Calculated properties

copper silver bromide Cu3AgBr4 (P-43m, no. 215) | GFN1-xTB (tight binding) | V/N: 26 Å^3/atom
Heusler HfPd2Sn (Fm-3m) | BEEF-vdW | lowest optical-branch frequency at the BZ center (negative for an imaginary mode): 94.13 cm-1
SrFeRhP2 (I-4m2) | DFT (PBEsol) | V/N: 17 Å^3/atom
ScCuSe2 (R-3m) | HSE06 hybrid DFT | V/N: 25 Å^3/atom